{"compound": "glassy As₂₅Sb₁₄Se₆₁ (at.%)", "method": "r²SCAN+rVV10", "remark": "a learned potential made the glass", "average Born effective charge of As [e]": 1.77, "average Born effective charge of Sb [e]": 2.86, "average Born effective charge of Se [e]": -1.39}
{"compound": "glassy HfO₂–SiO₂ (74 mol% HfO₂, 26 mol% SiO₂)", "method": "r²SCAN+rVV10", "remark": "a learned potential made the glass", "average Born effective charge of Hf [e]": 4.77, "average Born effective charge of O [e]": -2.24, "average Born effective charge of Si [e]": 3.55}
{"compound": "glassy SiO₂–CaO (83 mol% SiO₂, 17 mol% CaO)", "method": "r²SCAN+rVV10", "remark": "a learned potential made the glass", "average Born effective charge of Ca [e]": 2.32, "average Born effective charge of O [e]": -1.65, "average Born effective charge of Si [e]": 3.17}
{"compound": "glassy Si₀.₆Al₀.₄O₁.₀₈N₀.₄₈", "method": "r²SCAN+rVV10", "remark": "a learned potential made the glass", "average Born effective charge of Al [e]": 2.79, "average Born effective charge of N [e]": -2.16, "average Born effective charge of O [e]": -1.84, "average Born effective charge of Si [e]": 3.18}
{"compound": "glassy In₂O₃–SiO₂–WO₃ (35.1 mol% In₂O₃, 37.8 mol% SiO₂, 27 mol% WO₃)", "method": "r²SCAN+rVV10", "remark": "a learned potential made the glass", "average Born effective charge of In [e]": 3.39, "average Born effective charge of O [e]": -1.89, "average Born effective charge of Si [e]": 3.36, "average Born effective charge of W [e]": 4.94}
{"compound": "glassy B₄₈H₈N₄₄ (density 2.924 g/cm³)", "method": "r²SCAN+rVV10", "remark": "a learned potential made the glass", "average Born effective charge of B [e]": 1.86, "average Born effective charge of H [e]": 0.24, "average Born effective charge of N [e]": -2.08}
{"compound": "glassy Si₀.₈₆Ca₀.₁₄O₀.₅₉N₀.₈₅", "method": "r²SCAN+rVV10", "remark": "a learned potential made the glass", "average Born effective charge of Ca [e]": 2.45, "average Born effective charge of N [e]": -2.27, "average Born effective charge of O [e]": -1.93, "average Born effective charge of Si [e]": 3.16}
{"compound": "amorphous La31Ge27Ti27Ta15 oxide", "method": "r²SCAN+rVV10", "remark": "a learned potential made the glass", "average Born effective charge of Ge [e]": 3.61, "average Born effective charge of La [e]": 4.37, "average Born effective charge of O [e]": -2.31, "average Born effective charge of Ta [e]": 5.62, "average Born effective charge of Ti [e]": 4.63}
{"compound": "glassy Si₀.₇₂Ca₀.₂₈O₁.₀₁N₀.₄₇", "method": "r²SCAN+rVV10", "remark": "a learned potential made the glass", "average Born effective charge of Ca [e]": 2.38, "average Born effective charge of N [e]": -2.16, "average Born effective charge of O [e]": -1.86, "average Born effective charge of Si [e]": 3.10}
{"compound": "glassy Si₀.₆₅Al₀.₃₅O₁.₂₈N₀.₃₆", "method": "r²SCAN+rVV10", "remark": "a learned potential made the glass", "average Born effective charge of Al [e]": 2.77, "average Born effective charge of N [e]": -2.09, "average Born effective charge of O [e]": -1.78, "average Born effective charge of Si [e]": 3.20}
{"compound": "glassy La₂O₃–HfO₂ (35.1 mol% La₂O₃, 64.9 mol% HfO₂)", "method": "r²SCAN+rVV10", "remark": "a learned potential made the glass", "average Born effective charge of Hf [e]": 4.78, "average Born effective charge of La [e]": 4.15, "average Born effective charge of O [e]": -2.57}
{"compound": "amorphous Al56Si26Hf18 oxynitride with 50% N", "method": "r²SCAN+rVV10", "remark": "a learned potential made the glass", "average Born effective charge of Al [e]": 2.79, "average Born effective charge of Hf [e]": 4.44, "average Born effective charge of N [e]": -2.49, "average Born effective charge of O [e]": -2.14, "average Born effective charge of Si [e]": 3.21}